Calculated properties

α-Al2O3 (R-3c), Ru on Al's site, charge -2, spin 1/2, about C1 symmetry, nucleus: Ru with 6 O at 2.10 to 2.30 Å, part of the defect and with the most spin | PBEsol on HSE06 geometries (remark: not checked against measurements; this charge is never the stable one) | ¹⁰¹Ru NQCC (eQV_zz/h) -147 MHz
hydroxylated monoclinic HfO2(-111), with 2.3 terminal OH and 2.3 bridging OH per nm², surface O atom (bonded to Hf, and to Sn of the adsorbate; level with the adsorbate-free surface's top heavy atom) beside the adsorbed product of the step O-H* + O-Sn(NMe2)3* → (O)2Sn(NMe2)2* + HNMe2 (earlier: Sn(NMe2)4 binds at O-H and loses NMe2 as HNMe2), coverage 0.76 per nm² | r²SCAN on r²SCAN+rVV10 geometries (remark: the product may have lower forms) | ground-state QTAIM charge of O -1.23 e | Bader charge of O with the core hole (hole charge included) -0.74 e
a-Ga2O3, Ga atom (bonded to 5 O; 2.66 Å from the defect) at interstitial H (charge -1; as a hydroxyl; nearest metals Ga at 2.3 Å, Ga at 2.5 Å, Ga at 2.7 Å, Ga at 2.8 Å and Ga at 3.0 Å) | r2SCAN meta-GGA (remark: not checked against measurements; a learned potential made the glass; metals trap two of the electrons; includes a lasting rearrangement of the glass; without the cell's charged background, about 0.2 eV higher per unit of positive charge; with the core hole its sign may differ) | initial-state Ga 1s binding energy relative to the average for gallium in the defect-free film -0.58 eV | initial-state Ga 1s core-level binding energy shift relative to the same atom in the defect-free structure 0.06 eV
amorphous In-Ga-O with In:Ga = 1:2, Ga atom (bonded to 4 O at 1.81 to 1.93 Å), quenched structure 8, no defects | r²SCAN with semicore states (remark: such values missed their lab check; a learned potential made the glass) | ⁷¹Ga NMR quadrupolar coupling parameter C_Q -28.6 MHz
gaseous V(C2H5)Cl3 | ωB97M-V//ωB97X-D3(BJ) | lowest-energy spin multiplicity 2
bare β-Si3N4 (0001) surface, O atom (bonded to C, and to Si of the surface; O-C 1.33 Å, O-surface Si 1.71 Å; one of 2 alike) of intact adsorbed dicobalt hexacarbonyl tert-butylacetylene, surface concentration Γ = 0.67 nm⁻² | PBEsol ΔSCF on r²SCAN+rVV10 geometries (remark: not checked against measurements; the surface is metastable, as it has a lower form; partly dissociated, with a bond stretched by over 18%; at best metastable, as a reacted form is lower; a bond of the surface opens; less sure, as electrons probably drifted into a level that the hole pulls down) | core-level O 1s binding-energy shift (relative to O bonded to C in gaseous CCTBA) -1.84 eV
dissociative ionization of gaseous ZrCl3(O2CH) into ZrCl2(O2CH) + Cl⁺ + 2 e⁻ by electron impact | CCSD(T)//ωB97X-D3(BJ) (remark: not checked against measurements) | thermochemical threshold at 0 K 17.62 eV
hafnium silicate (No. 141), Bi dopant on a Hf site (Bi_{Hf}), charge 0, spin 1/2, about D2d symmetry, nucleus: O with 1 Si at 1.62 Å and 2 Hf at 2.09 to 2.29 Å, 4.57 Å from the atom with the most spin, mean of 4 alike | HSE06 hybrid DFT | isotropic part of the ¹⁷O hyperfine tensor -5.85 MHz | anisotropic ¹⁷O hyperfine coupling constant b (A∥ = a + 2b) -2.70 MHz | Voronoi atomic spin population ρ 0.015 electrons | integrated s spin density inside the atomic PAW sphere 0.001 electrons | PAW-sphere p spin population of the atom 0.013 electrons
a Ga dangling bond (backed by three N) with added H near the interface of HfO2 on GaN(0001), 0.7 Å into the GaN from interface 1, the Ga face, (0001), of GaN against HfO2 | HSE06 hybrid DFT (remark: one site in one model; a lower structure may be missing; a form with H as a separate proton is probably lower; not checked against measurements) | Eb,H (positive if bound) w.r.t. interstitial H 5.1 Å into GaN at EF = EV(GaN) -2.94 eV
loss of one F atom from adsorbed RhF6 to the Rh(111) surface, leaving RhF5* and F*, at a fluorine precoverage of 9.9 atoms per nm², surface cell area 1.01 nm² | harmonic transition-state theory on RPBE//rev-vdW-DF2 (remark: may be too fast, as any rise to the separated fragments isn't counted) | log10 of the forward rate constant in s⁻¹ at 200 °C -2.5 | log10 of the forward rate constant in s⁻¹ at 300 °C 0.2 | log10 of the forward rate constant in s⁻¹ at 400 °C 2.1
A-lanthanum oxide, Be dopant on a La site (Be_{La}) | DD-RSH-CAM (remark: r2SCAN misplaces the host's 4f levels; the host's gap may be too wide; this method missed its lab check) | (2+/3+) CTL above the VBM 1.48 eV | (2+/3+) CTL below the CBM 4.75 eV | (+/2+) CTL above the VBM 1.73 eV | (+/2+) CTL below the CBM 4.50 eV | (−/+) CTL above the VBM 2.18 eV | (−/+) CTL below the CBM 4.05 eV
AlI3 on the Al-terminated (100) surface of NiAl | detailed balance with unit sticking on rev-vdW-DF2 (remark: this method missed its lab check on binding energies; some starts fell apart, so it may be short-lived) | log10(k_des/s⁻¹) at 200 °C -16.1 | log10(k_des/s⁻¹) at 300 °C -10.5 | log10(k_des/s⁻¹) at 400 °C -6.6
a single Ru adatom at a close-packed step of Ni(100) | transition-state theory on RPBE (remark: the same calculation in r2SCAN+rVV10 missed its lab check on barriers; the adatom is metastable, as it's lower once it enters or rearranges the surface) | Γ_edge per path for hops along the step foot at 25 °C 120000 s⁻¹ | Γ_edge per path for hops along the step foot at 100 °C 3.7e+06 s⁻¹ | Γ_edge per path for hops along the step foot at 250 °C 1.9e+08 s⁻¹ | Γ_edge per path for hops along the step foot at 400 °C 1.7e+09 s⁻¹
germanium telluride (No. 160), polar rhombohedral structure, shear on the (0001) plane along [-12-10], other stress components relaxed | RPBE | true stress in shear at 1.4% strain 0.17 GPa | true stress in shear at 3.5% strain 0.43 GPa | true stress in shear at 5.2% strain 0.56 GPa | true stress in shear at 6.1% strain 0.62 GPa | true stress in shear at 7% strain 0.65 GPa
tantalum diboride (No. 191), Ag_{i} diffusion | optB86b-vdW on r²SCAN geometries (remark: not checked against measurements) | barrier to migration parallel to the (001) plane 3.47 eV | upper bound on the barrier to 3D long-range migration, Em 4.34 eV | solution energy at the highest saddle point, relative to bulk Ag 12.69 eV | relative energy of the true interstitial configuration, referenced to the most stable configuration with the atom on a host site 4.19 eV | migration barrier for purely interstitial diffusion, without occupying a host lattice site 0.12 eV
hydrogen-passivated silicon (110) surface outside the reaction site, reaction SiH4(g) → SiH3* + H* (dissociative adsorption) at two top atoms that face each other across a trough (bare Si and bare Si), 1.25 nm² surface cell | r²SCAN+rVV10 | d_Si-Si (new bond, final state) 2.36 angstrom | H-Si bond length of the newly formed bond in the product 1.49 angstrom
osmium monosilicide (No. 221), freestanding (110) thin film (t = 0.21 nm), 1-atomic-layer slab, [1-10] transport direction, 300 K | r2SCAN meta-GGA (remark: not checked against measurements; magnetic here, unlike the bulk, perhaps spuriously) | ballistic conductance per unit width for a Fermi level shift of -0.2 eV 4.03 G₀/nm | ballistic conductance per unit width for a Fermi level shift of -0.1 eV 4.06 G₀/nm | ballistic conductance per unit width for a Fermi level shift of +0.1 eV 4.28 G₀/nm | ballistic conductance per unit width for a Fermi level shift of +0.2 eV 4.38 G₀/nm
gas-phase proton-transfer reaction RuO(OH)2F2 + H2O → RuO(OH)3F + HF | transition-state theory with Eckart tunneling on ωB97M-V//ωB97X-D3(BJ) (remark: this method missed its lab check on rates) | log10 of the per-collision reaction probability at 100 °C in the high-pressure limit -8.1 | log10 of the per-collision reaction probability at 200 °C in the high-pressure limit -7.4 | log10 of the per-collision reaction probability at 300 °C in the high-pressure limit -7.0 | log10 of the per-collision reaction probability at 400 °C in the high-pressure limit -6.6
the reaction Hf(NH)Cl2* → HfCl2* + NH* on Hf/N-terminated HfN(100) | RPBE//rev-vdW-DF2 | activation barrier relative to the adsorbed reactant 2.01 eV
the reaction Al(CH3CH(CH2)CH3)2(Me-amd)* → Al(CH3CH(CH2)CH3)(Me-amd)* + CH3CH(CH2)CH3* on Al/Cu-terminated θ-CuAl2(101), Me-amd: N,N'-dimethylacetamidinate | harmonic transition-state theory on optB88-vdW//rev-vdW-DF2 (remark: the same calculation in rev-vdW-DF2 missed its lab check on barriers) | log10 of the forward rate constant in s⁻¹ at 200 °C 8.3 | log10 of the forward rate constant in s⁻¹ at 300 °C 9.0 | log10 of the forward rate constant in s⁻¹ at 400 °C 9.6 | 300 °C reverse rate constant per site at unit coverages, log10(k/s⁻¹) 5.7 | log10 of the reactive sticking coefficient at 300 °C 0.0
amorphous Ga-Zn-O with Ga:Zn = 1:5, Zn atom (neighbours O at 1.93, 1.96 and 1.98 Å; H at 1.76 Å; nearest metal Ga at 2.97 Å; 1.76 Å from the defect) at an O vacancy holding one H (charge 0; as H on metal; the missing O was bonded to 2 Ga and 1 Zn; nearest metals Ga at 1.8 Å, Ga at 1.8 Å, Zn at 1.9 Å, Zn at 3.3 Å and Zn at 3.4 Å) | HSE06 on r²SCAN geometries (remark: a learned potential made the glass; it may ionize in a larger cell; this form is never the stable one in HSE06) | local s spin magnetization inside the PAW sphere -0.001 electrons | atomic p spin population (PAW sphere) 0.002 electrons | local d spin magnetization in the PAW sphere 0.009 electrons
clean (10-10) surface of AlN, surface N atom (bonded to 3 Al, and to Ti of the adsorbate; level with the adsorbate-free surface's top heavy atom) beside the adsorbed product of the step Ti(NMe2)4 → Ti(NMe2)3* + NMe2*, surface concentration Γ = 1.08 nm⁻² | HSE06 ΔSCF on r²SCAN+rVV10 geometries (remark: its lab check passed, but had no case like this; the product may have lower forms) | BE(N 1s) relative to E_vac of the surface prior to adsorption (single-line experimental calibration) 400.93 eV | N 1s core-level shift with respect to the substrate line -0.19 eV
Hf/Au(111) (single adatom) | transition-state theory on r²SCAN+rVV10 (remark: this method missed its lab check on barriers; the adatom is metastable, as it's lower once it enters or rearranges the surface) | hopping rate per path in the easiest direction at 25 °C 1.1e+11 s⁻¹
bixbyite In2O3 (Ia-3), N on O's site next to Zn on In's site, charge +1, spin 1/2, on the In site with 6 O at a mean 2.19 Å, about C1 symmetry, nucleus: In with 5 O at 2.12 to 2.24 Å and 1 N at 2.29 Å, 2.29 Å from the atom with the most spin | DD-PBE0 on HSE06 geometries | Voronoi atomic spin population ρ -0.002 electrons